r2SCAN run on AgAl2Ti (No. 187) (remark: doubtful) finished: electron-phonon coupling constant λ = 0.398
r2SCAN run on body-centered cubic Nb finished: electron-phonon coupling constant λ = 1.575, electrons' mean free path at 300 K = 2.405 nm [measured: electron–phonon coupling constant = 0.93 (tunnelling, proximity junction data, zero normal-layer gap approximation)]